Relaxed structures from a DFT study of vanadium (V, which isn't a vacancy) on Zn's site in ZnS (F-43m)

They can include metastable forms and reference structures, such as a clean host or a free molecule. Learned potentials proposed many of the starting structures, and made any amorphous part.

A periodic cell (S108VZn107, net moment 3 μB), relaxed in HSE06:
216
Lattice="0 16.1704 0 -16.1704 0 0 0 0 16.1704" pbc="T T T"
Zn -10.781 0.002 -0.002
Zn -8.085 2.695 -0.001
Zn -16.169 5.389 -0.002
Zn -5.391 5.391 0
Zn -13.476 8.085 0
Zn -2.696 8.085 0
Zn -10.78 10.78 0
Zn -0.003 10.781 0.003
Zn -8.086 13.474 0
Zn -5.389 16.168 0.003
V -0.085 16.086 0.086
S -9.432 1.347 1.347
S -4.039 1.348 1.346
S -14.798 1.372 1.33
S -6.738 4.043 1.347
S -1.345 4.041 1.346
S -12.118 4.052 1.348
S -14.823 6.738 1.347
S -9.433 6.737 1.35
S -4.042 6.737 1.348
S -12.128 9.433 1.347
S -1.349 9.433 1.349
S -14.822 12.132 1.346
S -9.433 12.128 1.348
S -12.129 14.825 1.346
S -6.738 14.821 1.349
S -6.75 9.421 1.352
S -4.077 12.093 1.36
S -1.472 14.699 1.47
Zn -13.474 0.013 2.69
Zn -8.086 0 2.696
Zn -2.747 0.005 2.747
Zn -16.157 2.696 2.689
Zn -10.78 2.696 2.694
Zn -5.39 2.696 2.694
Zn -13.474 5.391 2.694
Zn -8.086 5.388 2.695
Zn -2.693 5.388 2.693
Zn -10.782 8.084 2.695
Zn -5.394 8.079 2.697
Zn 0 8.085 2.696
Zn -13.475 10.78 2.694
Zn -8.091 10.777 2.697
Zn -2.702 10.768 2.702
Zn -16.166 13.424 2.746
Zn -10.782 13.477 2.693
Zn -5.402 13.468 2.702
S -12.126 1.349 4.044
S -6.739 1.349 4.043
S -1.346 1.348 4.038
S -14.821 4.044 4.044
S -9.433 4.042 4.043
S -4.042 4.042 4.042
S -12.128 6.737 4.043
S -6.74 6.734 4.045
S -1.348 6.737 4.042
S -14.822 9.432 4.043
S -9.437 9.43 4.045
S -4.05 9.423 4.05
S -12.129 12.129 4.042
S -6.747 12.121 4.05
S -14.822 14.824 4.038
S -9.433 14.822 4.043
S -1.359 12.094 4.077
S -4.077 14.811 4.077
Zn -10.78 0 5.391
Zn -5.411 0.003 5.411
Zn -13.475 2.695 5.391
Zn -8.086 2.696 5.39
Zn -2.693 2.696 5.39
Zn -10.78 5.39 5.39
Zn -5.391 5.387 5.391
Zn 0 5.391 5.391
Zn -13.474 8.084 5.39
Zn -8.087 8.083 5.391
Zn -2.697 8.079 5.394
Zn -16.167 10.759 5.411
Zn -10.783 10.78 5.391
Zn -5.395 10.776 5.395
Zn -13.475 13.477 5.39
Zn -8.091 13.473 5.394
Zn -2.702 13.468 5.402
Zn -0.003 16.168 5.389
S -14.824 1.346 6.736
S -9.432 1.348 6.737
S -4.043 1.349 6.739
S -12.127 4.043 6.737
S -6.738 4.041 6.738
S -1.347 4.042 6.738
S -14.822 6.738 6.737
S -9.434 6.736 6.738
S -4.045 6.734 6.74
S -12.129 9.432 6.738
S -6.741 9.429 6.742
S -1.352 9.421 6.75
S -14.822 12.128 6.738
S -9.437 12.125 6.74
S -4.05 12.121 6.747
S -12.128 14.823 6.738
S -6.75 14.818 6.75
S -1.349 14.821 6.737
Zn -13.476 0.001 8.085
Zn -8.091 0.002 8.091
Zn -2.696 0 8.086
Zn -10.779 2.697 8.083
Zn -5.389 2.696 8.086
Zn 0.001 2.694 8.085
Zn -13.474 5.392 8.083
Zn -8.085 5.39 8.085
Zn -2.695 5.388 8.086
Zn -16.168 8.08 8.091
Zn -10.78 8.086 8.085
Zn -5.391 8.083 8.087
Zn -13.474 10.781 8.086
Zn -8.087 10.779 8.087
Zn -2.697 10.777 8.091
Zn -10.782 13.475 8.086
Zn -5.394 13.473 8.091
Zn 0 13.475 8.086
S -12.125 1.349 9.429
S -6.737 1.348 9.432
S -1.347 1.347 9.432
S -14.822 4.045 9.429
S -9.432 4.043 9.432
S -4.043 4.042 9.433
S -12.127 6.739 9.432
S -6.738 6.736 9.434
S -1.349 6.737 9.433
S -14.822 9.433 9.433
S -9.434 9.432 9.434
S -4.045 9.43 9.437
S -12.128 12.128 9.433
S -6.74 12.125 9.437
S -1.348 12.128 9.434
S -14.823 14.823 9.432
S -9.433 14.821 9.433
S -4.042 14.822 9.434
Zn -16.169 0.002 10.781
Zn -10.776 0.003 10.776
Zn -5.39 0 10.78
Zn -13.47 2.7 10.773
Zn -8.083 2.697 10.779
Zn -2.693 2.696 10.78
Zn -16.168 5.394 10.776
Zn -10.778 5.393 10.778
Zn -5.389 5.39 10.78
Zn -13.474 8.087 10.779
Zn -8.085 8.086 10.78
Zn -2.695 8.084 10.782
Zn -10.78 10.781 10.78
Zn -5.391 10.78 10.783
Zn 0 10.78 10.78
Zn -13.474 13.477 10.78
Zn -8.086 13.475 10.782
Zn -2.693 13.477 10.783
S -9.428 1.349 12.125
S -4.044 1.349 12.126
S -14.816 1.354 12.118
S -12.124 4.046 12.124
S -6.736 4.043 12.128
S -1.347 4.051 12.119
S -14.822 6.742 12.125
S -9.432 6.739 12.127
S -4.043 6.737 12.128
S -12.128 9.434 12.128
S -6.738 9.432 12.129
S -1.347 9.433 12.128
S -14.822 12.127 12.126
S -9.433 12.127 12.128
S -4.042 12.129 12.129
S -12.119 14.823 12.119
S -6.738 14.823 12.128
S -1.346 14.825 12.13
Zn -13.459 0.013 13.459
Zn -8.085 0.001 13.476
Zn -2.69 0.013 13.474
Zn -16.157 2.711 13.459
Zn -10.773 2.7 13.47
Zn -5.391 2.695 13.475
Zn -13.47 5.397 13.47
Zn -8.083 5.392 13.474
Zn -2.693 5.39 13.474
Zn -10.779 8.087 13.474
Zn -5.39 8.084 13.474
Zn 0.001 8.085 13.476
Zn -13.475 10.78 13.476
Zn -8.086 10.781 13.474
Zn -2.694 10.78 13.474
Zn -16.158 13.481 13.475
Zn -10.78 13.477 13.474
Zn -5.39 13.477 13.474
S -6.736 1.346 14.824
S -12.117 1.354 14.816
S -1.331 1.371 14.8
S -9.428 4.045 14.822
S -4.044 4.045 14.822
S -14.816 4.053 14.816
S -12.125 6.742 14.822
S -6.737 6.738 14.822
S -1.347 6.738 14.823
S -14.824 9.435 14.824
S -9.432 9.433 14.822
S -4.043 9.432 14.822
S -12.126 12.126 14.822
S -6.739 12.127 14.822
S -1.346 12.132 14.822
S -14.799 14.84 14.8
S -9.432 14.823 14.823
S -4.039 14.824 14.822
Zn -13.458 2.713 16.157
Zn -2.69 2.696 16.158
Zn -10.776 5.395 16.168
Zn -8.091 8.08 16.168
Zn -5.411 10.759 16.167
Zn -2.748 13.423 16.165
Zn -13.474 13.481 16.158

A periodic cell (S108VZn107, charge +1, net moment 2 μB), relaxed in HSE06:
216
Lattice="0 16.1704 0 -16.1704 0 0 0 0 16.1704" pbc="T T T"
Zn -10.763 0 0
Zn -5.407 0 0
V 0.001 0.001 -0.001
Zn -8.085 2.699 0
Zn -2.724 2.723 0.03
Zn -10.778 5.393 -0.001
Zn -5.393 5.393 0.001
Zn 0 5.407 0
Zn -13.472 8.085 0
Zn -8.085 8.085 0
Zn -2.699 8.085 0
Zn -10.778 10.778 0.001
Zn -5.393 10.778 -0.001
Zn 0 10.763 0
Zn -13.447 13.447 0.03
Zn -8.085 13.472 0
S -14.835 1.335 1.336
S -9.43 1.348 1.348
S -4.049 1.346 1.346
S -6.737 4.043 1.346
S -1.346 4.049 1.346
S -14.822 6.74 1.348
S -9.434 6.737 1.347
S -4.043 6.737 1.346
S -12.127 9.433 1.346
S -6.737 9.434 1.347
S -1.348 9.43 1.348
S -14.824 12.121 1.346
S -9.433 12.127 1.346
S -12.121 14.824 1.346
S -6.74 14.822 1.348
S -1.335 14.836 1.334
S -12.132 4.039 1.35
S -4.038 12.132 1.351
Zn -8.085 0 2.699
Zn -2.723 0.029 2.723
Zn -10.772 2.696 2.696
Zn -5.4 2.702 2.703
Zn -0.03 2.723 2.724
Zn -13.475 5.398 2.696
Zn -8.085 5.392 2.696
Zn -2.703 5.4 2.703
Zn -10.778 8.085 2.696
Zn -5.392 8.085 2.696
Zn 0 8.085 2.699
Zn -13.468 10.77 2.703
Zn -8.085 10.778 2.697
Zn -2.696 10.772 2.696
Zn -16.141 13.447 2.723
Zn -10.77 13.468 2.703
Zn -5.398 13.474 2.696
Zn -13.447 16.141 2.724
S -6.737 1.346 4.043
S -1.346 1.346 4.049
S -12.132 1.35 4.039
S -14.82 4.039 4.039
S -9.433 4.042 4.042
S -4.042 4.042 4.042
S -12.128 6.737 4.042
S -6.738 6.738 4.042
S -1.346 6.737 4.043
S -14.824 9.433 4.043
S -9.433 9.433 4.042
S -4.042 9.433 4.042
S -12.128 12.128 4.042
S -6.737 12.128 4.042
S -1.35 12.132 4.038
S -14.824 14.824 4.049
S -9.433 14.824 4.043
S -4.038 14.82 4.038
Zn -10.778 -0.001 5.393
Zn -5.393 0.001 5.393
Zn 0 0 5.407
Zn -13.475 2.696 5.398
Zn -8.085 2.696 5.392
Zn -2.703 2.702 5.4
Zn -10.779 5.391 5.392
Zn -5.392 5.392 5.392
Zn -0.001 5.393 5.393
Zn -13.474 8.085 5.392
Zn -8.085 8.085 5.391
Zn -2.696 8.085 5.392
Zn -10.778 10.778 5.392
Zn -5.392 10.779 5.392
Zn 0.001 10.778 5.393
Zn -13.468 13.468 5.4
Zn -8.085 13.474 5.392
Zn -2.696 13.474 5.398
S -14.822 1.348 6.74
S -9.434 1.348 6.737
S -4.043 1.346 6.738
S -12.128 4.042 6.737
S -6.738 4.042 6.738
S -1.346 4.043 6.737
S -14.823 6.737 6.737
S -9.433 6.738 6.737
S -4.042 6.738 6.738
S -12.128 9.433 6.738
S -6.738 9.433 6.738
S -1.347 9.434 6.737
S -14.824 12.127 6.737
S -9.433 12.128 6.738
S -4.042 12.128 6.737
S -12.127 14.824 6.737
S -6.737 14.823 6.737
S -1.348 14.822 6.74
Zn -13.472 0 8.085
Zn -8.085 0 8.085
Zn -2.699 0 8.085
Zn -10.778 2.696 8.085
Zn -5.392 2.696 8.085
Zn 0 2.699 8.085
Zn -13.474 5.392 8.085
Zn -8.085 5.391 8.085
Zn -2.696 5.392 8.085
Zn -10.779 8.085 8.085
Zn -5.391 8.085 8.085
Zn 0 8.085 8.085
Zn -13.474 10.778 8.085
Zn -8.085 10.779 8.085
Zn -2.696 10.778 8.085
Zn -10.778 13.474 8.085
Zn -5.392 13.474 8.085
Zn 0 13.472 8.085
S -12.127 1.346 9.433
S -6.737 1.348 9.434
S -1.348 1.348 9.43
S -14.824 4.043 9.433
S -9.433 4.042 9.433
S -4.042 4.042 9.433
S -12.128 6.738 9.433
S -6.738 6.738 9.433
S -1.347 6.737 9.434
S -14.823 9.434 9.434
S -9.433 9.433 9.433
S -4.042 9.433 9.433
S -12.128 12.128 9.433
S -6.738 12.128 9.433
S -1.346 12.127 9.433
S -14.822 14.822 9.43
S -9.434 14.823 9.434
S -4.043 14.824 9.433
Zn -10.778 0.001 10.778
Zn -5.393 -0.001 10.778
Zn 0 0 10.763
Zn -13.468 2.702 10.77
Zn -8.085 2.696 10.778
Zn -2.696 2.696 10.772
Zn -10.778 5.392 10.778
Zn -5.392 5.391 10.779
Zn 0.001 5.393 10.778
Zn -13.474 8.085 10.778
Zn -8.085 8.085 10.779
Zn -2.696 8.085 10.778
Zn -10.779 10.779 10.779
Zn -5.392 10.778 10.778
Zn -0.001 10.778 10.778
Zn -13.475 13.474 10.772
Zn -8.085 13.474 10.778
Zn -2.703 13.468 10.77
S -14.824 1.346 12.121
S -9.433 1.346 12.127
S -4.039 1.35 12.132
S -12.128 4.042 12.128
S -6.737 4.042 12.128
S -1.35 4.039 12.132
S -14.824 6.737 12.127
S -9.433 6.738 12.128
S -4.042 6.737 12.128
S -12.128 9.433 12.128
S -6.738 9.433 12.128
S -1.346 9.433 12.127
S -14.82 12.132 12.132
S -9.433 12.128 12.128
S -4.042 12.128 12.128
S -12.132 14.82 12.132
S -6.737 14.824 12.127
S -1.346 14.824 12.121
Zn -13.447 0.029 13.447
Zn -16.141 2.723 13.447
Zn -0.03 13.446 13.447
Zn -2.724 16.141 13.447
Zn -8.085 0 13.472
Zn -10.77 2.702 13.468
Zn -5.398 2.696 13.475
Zn -13.468 5.4 13.468
Zn -8.085 5.392 13.474
Zn -2.696 5.398 13.475
Zn -10.778 8.085 13.474
Zn -5.392 8.085 13.474
Zn 0 8.085 13.472
Zn -13.475 10.772 13.475
Zn -8.085 10.778 13.474
Zn -2.703 10.77 13.468
Zn -10.772 13.474 13.475
Zn -5.4 13.468 13.468
S -12.122 1.346 14.824
S -6.74 1.348 14.822
S -1.336 1.335 14.835
S -14.824 4.049 14.824
S -9.433 4.043 14.824
S -4.039 4.039 14.82
S -12.127 6.737 14.824
S -6.737 6.737 14.823
S -1.348 6.74 14.822
S -14.822 9.43 14.822
S -9.434 9.434 14.823
S -4.043 9.433 14.824
S -12.132 12.132 14.82
S -6.738 12.127 14.824
S -1.346 12.121 14.824
S -14.835 14.834 14.835
S -9.43 14.822 14.822
S -4.049 14.824 14.824
Zn -13.447 2.724 16.141
Zn -2.723 13.447 16.141

A periodic cell (S108VZn107, charge +1, net moment 2 μB), relaxed in HSE06:
216
Lattice="0 16.1704 0 -16.1704 0 0 0 0 16.1704" pbc="T T T"
Zn -10.765 -0.001 0.001
Zn -5.409 -0.001 0.001
V 0 0 0
Zn -8.087 2.697 0.001
Zn -2.725 2.722 0.031
Zn -10.779 5.391 0
Zn -5.394 5.391 0.002
Zn -0.002 5.406 0.001
Zn -13.473 8.084 0.001
Zn -8.087 8.084 0.001
Zn -2.7 8.084 0.002
Zn -10.779 10.776 0.002
Zn -5.394 10.777 0.001
Zn -0.002 10.762 0.001
Zn -13.448 13.445 0.031
Zn -8.087 13.47 0.002
S -14.836 1.334 1.337
S -9.432 1.347 1.35
S -4.051 1.345 1.348
S -6.739 4.042 1.348
S -1.348 4.048 1.348
S -14.824 6.739 1.35
S -9.435 6.736 1.349
S -4.045 6.736 1.348
S -12.129 9.432 1.348
S -6.738 9.433 1.349
S -1.35 9.429 1.35
S -14.826 12.12 1.348
S -9.434 12.126 1.348
S -12.123 14.823 1.348
S -6.742 14.821 1.35
S -1.335 14.835 1.335
S -12.133 4.038 1.352
S -4.04 12.131 1.352
Zn -8.087 -0.001 2.7
Zn -2.725 0.028 2.724
Zn -10.774 2.695 2.697
Zn -5.402 2.701 2.704
Zn -0.031 2.722 2.725
Zn -13.476 5.397 2.697
Zn -8.087 5.391 2.698
Zn -2.704 5.399 2.704
Zn -10.78 8.084 2.698
Zn -5.394 8.084 2.698
Zn -0.002 8.084 2.7
Zn -13.469 10.769 2.704
Zn -8.087 10.777 2.698
Zn -2.697 10.771 2.697
Zn -16.142 13.446 2.724
Zn -10.772 13.466 2.704
Zn -5.4 13.473 2.697
Zn -13.448 16.139 2.725
S -12.133 1.349 4.04
S -6.739 1.345 4.045
S -14.821 4.037 4.04
S -9.434 4.041 4.044
S -4.044 4.041 4.044
S -12.13 6.736 4.044
S -6.739 6.736 4.044
S -1.348 6.736 4.045
S -14.826 9.432 4.045
S -9.434 9.432 4.044
S -4.044 9.432 4.044
S -12.13 12.127 4.044
S -6.739 12.127 4.044
S -1.352 12.131 4.04
S -9.434 14.823 4.045
S -4.04 14.819 4.04
S -1.348 1.345 4.05
S -14.826 14.823 4.05
Zn -5.394 -0.001 5.394
Zn -0.002 -0.001 5.409
Zn -13.476 2.695 5.4
Zn -8.087 2.695 5.394
Zn -2.704 2.701 5.402
Zn -10.78 5.39 5.393
Zn -5.394 5.391 5.394
Zn -0.003 5.391 5.394
Zn -13.476 8.084 5.394
Zn -8.087 8.084 5.393
Zn -2.698 8.084 5.394
Zn -10.78 10.777 5.394
Zn -5.393 10.777 5.393
Zn -0.001 10.777 5.394
Zn -13.469 13.466 5.402
Zn -8.087 13.473 5.394
Zn -2.697 13.473 5.4
Zn -10.779 16.168 5.394
S -14.824 1.347 6.742
S -9.435 1.346 6.738
S -4.045 1.345 6.739
S -12.13 4.041 6.739
S -6.739 4.041 6.739
S -1.348 4.042 6.739
S -14.824 6.735 6.738
S -9.434 6.736 6.739
S -4.044 6.736 6.739
S -12.129 9.432 6.739
S -6.739 9.432 6.739
S -1.349 9.433 6.738
S -14.825 12.126 6.739
S -9.434 12.127 6.739
S -4.044 12.127 6.739
S -12.129 14.823 6.739
S -6.738 14.822 6.738
S -1.35 14.821 6.742
Zn -13.473 -0.001 8.087
Zn -8.087 -0.001 8.087
Zn -2.7 -0.001 8.087
Zn -10.78 2.695 8.087
Zn -5.394 2.695 8.087
Zn -0.002 2.697 8.087
Zn -13.476 5.391 8.087
Zn -8.087 5.39 8.087
Zn -2.698 5.391 8.087
Zn -10.781 8.084 8.087
Zn -5.393 8.084 8.087
Zn -0.002 8.084 8.087
Zn -13.476 10.777 8.087
Zn -8.087 10.778 8.087
Zn -2.698 10.777 8.087
Zn -10.78 13.473 8.087
Zn -5.394 13.473 8.087
Zn -0.002 13.47 8.087
S -12.129 1.345 9.434
S -6.738 1.346 9.435
S -1.35 1.347 9.432
S -14.825 4.042 9.434
S -9.434 4.041 9.434
S -4.044 4.041 9.434
S -12.129 6.736 9.434
S -6.739 6.736 9.434
S -1.349 6.735 9.435
S -14.824 9.432 9.435
S -9.434 9.432 9.434
S -4.044 9.432 9.434
S -12.13 12.127 9.434
S -6.739 12.127 9.434
S -1.348 12.126 9.434
S -14.824 14.821 9.432
S -9.435 14.822 9.435
S -4.045 14.823 9.434
Zn -10.779 0 10.779
Zn -0.002 -0.001 10.764
Zn -13.469 2.701 10.772
Zn -8.087 2.695 10.779
Zn -2.698 2.695 10.774
Zn -10.78 5.391 10.78
Zn -5.393 5.39 10.78
Zn -0.001 5.391 10.779
Zn -13.476 8.084 10.78
Zn -8.087 8.084 10.781
Zn -2.698 8.084 10.779
Zn -10.78 10.777 10.78
Zn -5.394 10.777 10.779
Zn -0.002 10.776 10.779
Zn -13.476 13.473 10.774
Zn -8.087 13.473 10.779
Zn -2.704 13.466 10.772
Zn -5.394 16.168 10.779
S -14.826 1.345 12.123
S -9.434 1.345 12.129
S -4.04 1.349 12.133
S -12.13 4.041 12.13
S -6.739 4.041 12.129
S -1.352 4.037 12.133
S -14.825 6.736 12.129
S -9.434 6.736 12.129
S -4.044 6.736 12.129
S -12.13 9.432 12.129
S -6.739 9.431 12.129
S -1.348 9.432 12.129
S -14.821 12.13 12.133
S -9.434 12.127 12.129
S -4.044 12.127 12.13
S -12.133 14.819 12.133
S -6.739 14.823 12.129
S -1.348 14.823 12.123
Zn -13.448 0.028 13.448
Zn -16.143 2.722 13.448
Zn -0.031 13.445 13.448
Zn -2.725 16.139 13.448
Zn -8.087 -0.001 13.473
Zn -10.772 2.701 13.469
Zn -5.4 2.695 13.476
Zn -13.47 5.399 13.469
Zn -8.087 5.391 13.475
Zn -2.698 5.397 13.476
Zn -10.78 8.084 13.475
Zn -5.394 8.084 13.475
Zn -0.002 8.084 13.473
Zn -13.476 10.771 13.476
Zn -8.087 10.777 13.475
Zn -2.704 10.769 13.469
Zn -10.774 13.473 13.476
Zn -5.402 13.466 13.469
S -12.123 1.345 14.826
S -6.742 1.347 14.823
S -1.337 1.334 14.836
S -14.826 4.048 14.826
S -9.434 4.042 14.825
S -4.04 4.037 14.821
S -12.129 6.736 14.825
S -6.738 6.735 14.824
S -1.35 6.739 14.823
S -14.824 9.429 14.823
S -9.435 9.432 14.824
S -4.045 9.432 14.825
S -12.133 12.13 14.821
S -6.739 12.126 14.825
S -1.348 12.12 14.826
S -14.836 14.833 14.836
S -9.432 14.821 14.823
S -4.051 14.823 14.826
Zn -13.448 2.722 16.143
Zn -2.725 13.446 16.142
